Crystal, Symmetry, System, Theory, Remark, Result
a-In–Ga–Zn–O with cation ratio In:Ga:Zn = 4:1:1, -, "O atom (bonded to 1 In, 1 Ga and 1 Zn; 2.80 Å from the defect) at an O vacancy holding two H (charge 0; as two H on metals; the missing O was bonded to 3 In; nearest metals In at 2.1 Å, In at 2.2 Å, In at 2.2 Å, In at 3.0 Å and In at 3.4 Å)", HSE06 on r2SCAN geometries, such values missed their lab check; a learned potential made the glass, C_Q(¹⁷O) 4.62 MHz
a-InZnO (In:Zn = 5:1), -, "O atom (bonded to 3 In; to 4 In without the defect; 2.90 Å from the defect) at an O vacancy (charge +2; the missing O was bonded to 2 In and 1 Zn; nearest metals Zn at 2.1 Å, In at 2.5 Å, In at 2.5 Å, Zn at 2.6 Å and In at 3.4 Å)", r²SCAN, "not checked against measurements; a learned potential made the glass; without the cell's charged background, about 0.2 eV higher per unit of positive charge; with the core hole its sign may differ", O 1s XPS binding energy shift (initial-state approximation) referenced to the mean of all O sites in the defect-free film -0.26 eV; initial-state chemical shift of the O 1s XPS binding energy from the same atom's defect-free value 0.00 eV
a single Ti adatom at a B step (with a triangular microfacet) of Ag(111), -, -, transition-state theory on r2SCAN+rVV10, "this method missed its lab check on barriers; the adatom is metastable, as it's lower once it enters or rearranges the surface", "hopping rate per path along the step edge, at its foot, at 25 °C 1.5e+08 s⁻¹; hopping rate per path along the step edge, at its foot, at 100 °C 1.1e+09 s⁻¹; hopping rate per path along the step edge, at its foot, at 250 °C 9.8e+09 s⁻¹; hopping rate per path along the step edge, at its foot, at 400 °C 3.3e+10 s⁻¹"
an N dangling bond (backed by two Si and one Ga) near the interface of Si3N4 on the polar faces of GaN, -, "1.3 Å into the amorphous Si3N4 from interface 1, the Ga face, (0001), of GaN against Si3N4", TASK, one site in one model; one charge is only metastable; the glass itself may hold the carrier; the carrier is trapped on other atoms nearby; the same calculation in HSE06 missed its lab check, Fermi level position above the GaN VBM where the stable charge state changes between 0 and -1 0.44 eV
cubic BN, F-43m, "sulfur-oxygen pair (S_N–O_N), charge +1, spin 1/2, about Cs symmetry, nucleus: N with 4 B at 1.55 to 1.57 Å, 3.68 Å from the atom with the most spin, mean of 2 alike", r2SCAN on HSE06 geometries, this charge is never the stable one; in a test radical the isotropic part was over 25% off the all-electron value, isotropic hyperfine parameter A_iso of ¹⁴N 9.85 MHz; ¹⁴N dipolar HFCC A_dip (A∥ = A_iso + 2A_dip) 0.38 MHz
"heavily Sb-doped diamond (Fd-3m, doping concentration 2.8 × 10²¹ cm⁻³, 1.56% of C lattice sites)", -, "non-SOC calculation, ordered array of neutral impurities, host at its undoped r2SCAN lattice constants", TASK on r2SCAN geometries, not checked against measurements, E_F − E_CBM of the pure host at equal electron concentration with a homogeneous compensating background charge 0.440 eV
adsorbate-free Ti(0001), -, "C atom (in C3H7Si; bonded to 3 H and Si) of reacted SiMe3Cl (split into C3H7Si (on Ti), 2 × H (on Ti) and Cl (on Ti)), surface coverage 0.84 nm⁻²", r2SCAN ΔSCF on r2SCAN+rVV10 geometries, "its lab check passed, but had no case like this; other products may be lower", "E_B(C 1s) (E_F = 0, calibrated to one experimental line) 284.42 eV"
"initially bare tetragonal SrTiO3(001), SrO-ended, after adsorbing 5.0 HF per nm²", -, "removal of one surface atom as H2O(g), 1.21 nm² cell", HSE06//r2SCAN+rVV10, "not checked against measurements; a rebuilt layer, which a real surface needn't reach; an upper bound", "E_rem, lowest value among the sites found, any ligands sourced from the surface 1.19 eV"
3 Fe atoms clustered on an α-cristobalite SiO2(101) surface having 4.9 single surface hydroxyls (one OH per Si) per nm², -, "lowest-energy isomer identified, without surface reaction", GGA-PBEsol, the same calculation in r2SCAN+rVV10 missed its lab check; rests on an intact structure that is metastable against reacting with the surface, E_b = [n E_adatom/slab − E_cluster/slab − (n − 1) E_slab]/n 1.66 eV; formation energy per metal atom (reference: bulk metal) 3.23 eV; cluster binding energy per atom with respect to atoms in vacuum (> 0 if bound) 2.43 eV
wurtzite AlN, -, "vacancy-gallium pair (Va_N–Ga_Al), N↑ − N↓ equivalent to 1 μB at q = 0 and 0 μB at q = -1, higher-lying local minimum at q = 0", HISS, such values missed their lab check, emission linewidth at 0 K for electron capture by the 0 charge state 0.52 eV; photoluminescence linewidth at 0 K for recombination of a valence-band hole with the defect in charge state -1 0.55 eV
amorphous Ga-Zn oxide (Ga:Zn = 1:5), -, "Ga atom (bonded to 4 O; 3.09 Å from the defect) at interstitial H (charge -1; as H on metal; nearest metals Zn at 1.6 Å, Ga at 1.7 Å, Ga at 3.1 Å, Zn at 3.2 Å and Zn at 3.4 Å)", LAK on r2SCAN geometries, such values missed their lab check; a learned potential made the glass; usually not the lowest form at this charge, quadrupole interaction constant C_Q of the ⁷¹Ga nucleus 24.1 MHz
aqueous Ge-Si scission with NH2O⁻ as the etching species (GeH(SiH3)2-SiH3 cluster for SiGe), -, "3 extra explicit H2O, [etchant] = 1 M, direct route, no adduct", r2SCAN-D4/SMD//B3LYP-D4, this method missed its lab check; ωB97M-V's barriers for Ge and SiGe are far above those from measured etch rates, Gibbs free energy of activation ΔG‡ at 25 °C for the greatest climb from the reactants or any previously reached minimum 130.4 kJ mol⁻¹; common logarithm of the transition-state theory (TST) rate per bond per second in 1 molar etchant at 25 °C -10.0
bare rutile TiO2(110), -, "recoil ejection of Ti from the surface, kick along the outward normal to the Ti atom, which has 5 Ti-O bonds to the surface and lies 1.44 Å below the highest atom, 1.15 nm² cell at 0 K", r²SCAN, not checked against measurements; the free atom's calculated spin isn't the real one's, energy required to fully detach neutral Ti without re-optimisation of any atomic positions 20.88 eV
the reaction 3 MoI4(g) + 13 SiCl4(g) + 8 H2(g) → Mo3Si(s) + 12 SiCl3I(g) + 16 HCl(g), -, -, optB88-vdW//rev-vdW-DF2, "this method missed its lab check, putting depositions too far uphill", ΔE_elec of reaction 7.86 eV; ΔG at 200 °C with each gas at 1 bar 4.43 eV; ΔG at 300 °C with each gas at 1 bar 3.70 eV; ΔG at 400 °C with each gas at 1 bar 2.99 eV
amorphous Ta2O5 between TiN(001) electrodes, -, Ta atom (bonded to 4 O at 1.72 to 1.94 Å; 3.0 Å into the amorphous Ta2O5 from the electrode's outer plane) in a stack, LAK ΔSCF on r2SCAN geometries, "atoms' shifts narrowly missed their lab check; one small model of the interface; a final state screened by an electron from the metal, up to 1 eV under the poorly screened one; the oxide's binding energies are probably too high", "Ta 4f binding energy relative to gas-phase TaF5 (solid referenced to the Fermi level, gas to the vacuum level) -10.25 eV"
cubic NiAl, Pm-3m, F at a vacancy of Ni near Ni on Al's site, GGA-PBEsol, not checked against measurements, formation energy relative to that of off-center F on Al's site -0.87 eV
"hydroxylated monoclinic HfO2(001), with 7.6 bridging OH per nm²", -, "surface O atom (bonded to 2 Hf; accepting an H bond from O; 0.9 Å below the adsorbate-free surface's top heavy atom) beside the adsorbed product of the step O-H* + O-HfCl3* → (O)2HfCl2* + HCl (earlier: HfCl4 binds at O-H and loses Cl as HCl), coverage 0.95 per nm²", PBEsol ΔSCF on r2SCAN+rVV10 geometries, "its lab check passed, but had no case like this; the product may have lower forms", binding energy E_b of the oxygen 1s level with respect to the vacuum level of the surface without adsorbates (calibrated to one measured line) 534.74 eV; O 1s core-level shift with respect to the substrate line -0.66 eV
LaF3(0001), -, "ligand transfer F* + HBr → Br* + HF, which hands Br to a top La atom (originally bonded to 9 F), lateral cell area of 1.33 nm²", r2SCAN+rVV10, -, zero-point energy contribution to the activation energy from the adsorbed state 0.04 eV; difference in zero-point vibrational energy between the transition state and the separated reactants 0.07 eV; ZPE correction to the adsorption energy before reaction 0.03 eV; ΔZPE of reaction (separated reactants → separated products) 0.06 eV
Nb2O5 in the amorphous state, -, "reaction Nb-O + HBr → Nb-Br + H-O of one molecule with one Nb-O bond, scission of a representative 1.91 Å bond, with 5 O around the attacked niobium and 2 Nb subtending 151° at the leaving oxygen", r2SCAN on r2SCAN+rVV10 geometries, the same calculation in r2SCAN+rVV10 missed its lab check on reaction energies; a learned potential made the glass; other bonds change too; the search is unsure in glasses with a metal; the molecule splits at another bond first; the attacked bond doesn't fully break, overall reaction energy from the free gas molecule and guest-free glass to the product (negative if downhill) 0.32 eV
4H-SiC, -, "sulfur substitutional on silicon, 4H polytype, charge -1, spin 1/2, on the quasi-cubic site of Si, about Cs symmetry, nucleus: C with 1 S at 1.87 Å and 3 Si at 1.88 Å, 3.27 Å from the atom with the most spin", HSE, -, spin density integrated over the atom's Voronoi cell 0.133 electrons; s-projected spin magnetization within the atom's PAW sphere 0.010 electrons; PAW-sphere p spin population of the atom 0.069 electrons
clean GaN(10-10) surface, -, "ordered monolayer of the carboxylic acid C8H8O2 (R-COOH → RCOO* + H*, R = benzyl, H* on a surface anion), coverage 3.04 molecules nm⁻², 1 per surface cell", rev-vdW-DF2, not checked against measurements, "reaction energy per molecule relative to the uncoated surface and gas-phase molecules (negative = favorable) -3.85 eV; ΔE_rxn per unit area (vs uncoated surface + gas, negative if exothermic) -11.7 eV/nm²"
reaction Ru(EtCp)(dmpd)* + O* → Ru(cyclo[C(CH2CH3)CCHCHCH])(dmpd)* + OH* on Ru(10-15) precovered with 5.9 O per nm², -, "1.69 nm² cell, dmpd: 2,4-dimethylpentadienyl", rev-vdW-DF2, "this method missed its lab check on clean surfaces' barriers; the layer rearranges into a higher form than its reference, and a lower one may exist; the barrier may be far too high, as the path may not begin at the reactant's lowest pose; the search may have missed a lower arrangement of the layer", activation energy relative to the separately adsorbed reactants 1.68 eV
zb-AlN supercell whose cation sublattice is 2.08% titanium and whose anion sublattice is 2.08% carbon, -, "relaxed lattice parameters and positions (zero stress), one Al47TiCN47 SQS, no configurational averaging", r2SCAN+rVV10, the same calculation in HSE06 missed its lab check, calculated E_gap (counting any defect levels) 3.40 eV
reaction Rh(EtCp)* + O* → Rh(cyclo[C(CHCH3)CHCHCHCH])* + OH* on Rh(100), -, -, harmonic transition-state theory on r2SCAN+rVV10//rev-vdW-DF2, "the same calculation in rev-vdW-DF2 missed its lab check on barriers; the barrier may be too low, as DFT didn't follow the whole path", log10 of the forward rate constant in site⁻¹ s⁻¹ at 200 °C and unit coverages 3.3; log10 of the forward rate constant in site⁻¹ s⁻¹ at 300 °C and unit coverages 5.0; log10 of the forward rate constant in site⁻¹ s⁻¹ at 400 °C and unit coverages 6.1